AlWO4 [C2/m] by r2SCAN+U => C46 -11.0 GPa
Fe3AuO [Cmcm] by r²SCAN => C44 36.2 GPa, C55 43.2 GPa, C66 68.0 GPa
La3SbAsO [P2_1/m] by r2SCAN+rVV10 => C11 90.1 GPa, C12 51.6 GPa, C13 25.6 GPa, C22 118 GPa, C23 22.1 GPa, C33 104 GPa
Er2(C2O4)(HPO3)2·4H2O [P-1] by r²SCAN => C11 125 GPa, C12 29.9 GPa, C13 29.3 GPa, C22 132 GPa, C23 33.4 GPa, C33 82.0 GPa
Sc5NbCo6 [Immm] by r²SCAN => C44 68.3 GPa, C55 80.0 GPa, C66 68.3 GPa
NdNiGa4 [Cmcm] by r²SCAN => C44 42.4 GPa, C55 68.7 GPa, C66 51.0 GPa
C6H10CdCl4N2 [P2_1/c] by r2SCAN+rVV10 => C11 43.5 GPa, C12 21.3 GPa, C13 23.8 GPa, C22 28.0 GPa, C23 20.2 GPa, C33 32.5 GPa
LiMnO4 (lithium permanganate) [Cmcm] by r²SCAN => C11 99.5 GPa, C12 22.3 GPa, C13 19.8 GPa, C22 63.5 GPa, C23 13.9 GPa, C33 39.8 GPa
Co2Rh2Ir3 [C2/m] by r²SCAN => C44 195 GPa, C55 144 GPa, C66 131 GPa, C15 -12.9 GPa, C25 -22.4 GPa, C35 58.9 GPa
Sc5S7 [C2/m] by r²SCAN => C46 3.6 GPa
Sr3CaMg4 [P4/mmm] by r²SCAN => C11 29.9 GPa, C12 17.9 GPa, C13 17.7 GPa, C33 30.8 GPa, C44 22.4 GPa, C66 22.2 GPa
HfTe4 [P4/mcc] by r2SCAN+rVV10 => C11 82.6 GPa, C12 21.1 GPa, C13 3.3 GPa, C33 74.9 GPa, C44 16.4 GPa, C66 30.7 GPa
C5H5BF3NO [P-1] by r2SCAN+rVV10 => C24 -0.4 GPa, C25 0.6 GPa, C26 -10.0 GPa, C34 0.9 GPa, C35 -1.2 GPa, C36 2.2 GPa
Ca3MnFe2O8 [P2_1] by r2SCAN+U => C11 265 GPa, C12 99.7 GPa, C13 128 GPa, C22 238 GPa, C23 96.7 GPa, C33 244 GPa
Ag3Cu3P2S8 [P1] by r²SCAN => C45 -0.9 GPa, C46 -1.4 GPa, C56 0.0 GPa
Ge4SiSe6 [Cc] by r2SCAN+rVV10 (remark: elastically unstable) => C11 38.4 GPa, C12 15.7 GPa, C13 20.3 GPa, C22 47.1 GPa, C23 11.8 GPa, C33 55.6 GPa
BaCu2As2 [I4/mmm] by r²SCAN => C11 128 GPa, C13 52.4 GPa, C33 63.6 GPa, C44 38.8 GPa, C66 26.2 GPa
SrRuIn4 [Pmma] by r²SCAN => C11 89.7 GPa, C12 55.5 GPa, C13 41.9 GPa, C22 89.1 GPa, C23 42.9 GPa, C33 87.6 GPa
Mn2P3O10 [P-1] by r2SCAN+U => C11 52.4 GPa, C12 35.0 GPa, C13 39.3 GPa, C22 80.8 GPa, C23 47.4 GPa, C33 103 GPa
Hf2AlSi [Amm2] by r²SCAN => C11 244 GPa, C12 117 GPa, C13 68.0 GPa, C22 173 GPa, C23 95.1 GPa, C33 289 GPa
NdNiGe2 [Cmcm] by r²SCAN => C44 68.5 GPa, C55 54.3 GPa, C66 64.5 GPa
Sn3IrS8 [C2/m] by r2SCAN+rVV10 => C46 6.8 GPa
C10H6N4O5Zn [P-1] by r2SCAN+rVV10 => C11 27.4 GPa, C12 21.9 GPa, C13 29.0 GPa, C22 78.1 GPa, C23 43.4 GPa, C33 136 GPa
La4Pd5Cu2 [P2/m] by r²SCAN => C46 1.5 GPa